DFT results

The As_Si-Zr_Si complex in alpha-quartz SiO2 (charge 0, spin 1/2, about C1 symmetry, nucleus: O with 1 As at 1.72 Å and 1 Zr at 1.98 Å, 1.72 Å from the atom with the most spin) was studied in DD-PBE0 on HSE06 geometries (remark: this charge is never the stable one), where its ¹⁷O A_iso equals -5.10 MHz, its ¹⁷O anisotropic HFCC A_aniso (A∥ = A_iso + 2A_aniso) equals -5.07 MHz, its ¹⁷O nuclear quadrupole coupling e²Qq/h equals -6.65 MHz and its N↑ − N↓ in the atom's Voronoi cell equals 0.023 electrons.

Within r2SCAN, Fe-doped wurtzite AlN with Fe on 25% of cation sites (stress-free, one quasi-random Al36Fe12N48 cell, single domain) (remark: not checked against measurements; an electronic state is unsure) is found to have an elastic constant C11 of 360 GPa, an elastic constant C12 of 142 GPa, an elastic constant C13 of 120 GPa, an elastic constant C33 of 339 GPa and an elastic constant C44 of 102 GPa.

wurtzite AlN(0001) sandwiched between short-circuited Ru(0001) electrodes (8 cation planes thick, hcp Ru strained to fit the film, abrupt single-domain model, with 1 N added for each outermost cation at its top interface, polarized toward the top interface) was studied in TASK on r²SCAN+rVV10 geometries (remark: not checked against measurements; sensitive to the k-mesh in the reference capacitor), where its Φn(top interface) − Φn(stoichiometric top interface) equals 0.12 eV.

One impact of a neutral 50 eV Ar atom on pristine tungsten (110) surface (incident along the normal, aimed at a point 0.1 Å from the middle of the widest gap between the top atoms, on a line that passes 1.57 Å from W at the top and 1.73 Å from W at the top, slab at 0 K, at the moment of the greatest force on the projectile) was studied in r2SCAN (remark: not checked against measurements; one trajectory, not a mean), where its potential energy relative to the slab at rest and the projectile at infinity equals 32.60 eV.

Within HISS, Ni_La in A-type La2O3 (net spin 2 μB at charge -1 and 1 μB at charge -2, in a metastable form at charge -1) (remark: it has rearranged away from the named sites; such values missed their lab check) is found to have an emission FWHM at 0 K for electron capture in charge state -1 of 0.49 eV.

Within HSE06 ΔSCF on HSE06+D3(BJ) geometries, a Hf atom (bonded to 5 O at 1.95 to 2.31 Å and 1 S at 2.52 Å; 2.3 Å from the defect's centre; 2.2 Å into the amorphous HfO2 from the interface) at an O vacancy (charge 0; 1.1 Å into the amorphous HfO2 from the interface) in a stack of amorphous HfO2/monolayer MoS2 stack (remark: atoms' shifts narrowly missed their lab check; one small model of the interface; includes a wider rearrangement of the stack; atoms move off their sites; the frozen core made Hf's shifts 21% too large in test molecules) is found to have an EB − ⟨EB⟩ for Hf 4f (average taken inside the amorphous HfO2 without the defect) of -0.83 eV.

PH3 adsorbed on Al/Cu-terminated η2-CuAl(001) (axes b < c < a) was studied in RPBE//rev-vdW-DF2 (remark: the same calculation in rev-vdW-DF2 missed its lab check on binding energies), where its ΔG of adsorption at 200 °C and a pressure of 10 Pa, harmonic adsorbate model equals 0.84 eV, its ΔG of adsorption at 300 °C and a pressure of 10 Pa, harmonic adsorbate model equals 1.05 eV and its ΔG of adsorption at 400 °C and a pressure of 10 Pa, harmonic adsorbate model equals 1.26 eV.

Within r²SCAN + harmonic transition-state theory, near-interfacial V_O in an amorphous HfO2/SiO2 bilayer, both layers amorphous (5.6 Å into the amorphous HfO2 from interface 2, total charge +1, reaction: H in the O vacancy → the vacancy + H on a nearby anion) (remark: one path at one site in one model; the products have a lower arrangement; only H's modes are counted; no tunnelling; not checked against measurements) is found to have a reverse H/D kinetic isotope effect at 125 °C of 3.1 and a reverse H/D kinetic isotope effect at 400 °C of 2.2.

Within HSEsol, the Ta_Zr-Y_Zr complex in monoclinic ZrO2 (P2_1/c, No. 14) (in its lowest form at each charge) (remark: not checked against measurements) is found to have a charge-state +1 relaxation volume, Fermi level pinned to the valence band edge of 1.0 Å³ and a trace of the relaxation volume tensor for q = +1, EF at the CBM of 2.1 Å³.

Within r2SCAN, B on Si's site with added H near the interface of pseudomorphic Si0.75Ge0.25 on Si(001) (3.4 Å into the Si from interface 1) (remark: one site in one model; not checked against measurements) is found to have an energy cost of removing the bound H as a free atom with the Fermi energy at the valence band edge Ev of Si0.75Ge0.25 of 1.88 eV, an Eb vs. free H atom (EF = Ev + Eg/2 in Si0.75Ge0.25, > 0 if bound) of 1.60 eV and an Eb vs. free H atom (EF = Ec of Si0.75Ge0.25, > 0 if bound) of 1.31 eV.

Within PBE0-D3(BJ) on r²SCAN+rVV10 geometries, the reaction Si-C + HBr → Si-Br + H-C of one molecule with one Si-C bond in a-SiOCN containing 11 at.% H (Si40O40N18C10H14 cell) (at one 1.98 Å bond picked for a low transition state and for a low product, with the attacked Si bonded to 2 O, 1 N and 1 C, and the leaving C to 2 H and 2 Si at angles of 97°, 109° and 140° to the bond) (remark: the same calculation in r2SCAN+rVV10 missed its lab check on reaction energies; the glass is a bond-switching model) is found to have a ΔEr with respect to the isolated gas molecule and the empty glass host (exothermic if < 0) of -2.89 eV.

Within r²SCAN ΔSCF, the S_As-H_i complex in CuAu-type In0.5Ga0.5As (In and Ga in alternate (001) planes (the real alloy is mostly random), charge 0, atom: S with 1 Ga at 2.36 Å and 2 In at 2.57 Å, part of the defect) (remark: such values missed their lab check, which had only other elements; one k-point can split like atoms by about 0.3 eV) is found to have a S 2p BE shift referenced to the sulfur-on-arsenic defect with charge +1 of -0.71 eV, an initial-state component of the S 2p XPS chemical shift, referenced to sulfur substituting for arsenic in the +1 charge state of -0.84 eV and a final-state relaxation contribution to the S 2p BE shift (reference: S on the As sublattice at charge +1) of 0.13 eV.